First-principles data

Calculations on hexagonal HfTaFe₄ (P6₃mc, No. 186) with DFT (PBEsol) yield a density of states within about 0.4 eV of the Fermi energy of 1.134 states/eV per atom, a spin polarization around the Fermi energy of -10.54 % and a max. atomic spin moment m_s of 1.641 μ_B.